{"formula": "B2AsN", "sg": "P-4m2", "case": "+1.5% biaxial strain in the (001) plane, other dimensions held", "xc": "SG4", "energy relative to the unstrained cell [meV/atom]": 6.308, "mean in-plane stress, positive in tension [GPa]": 7.074}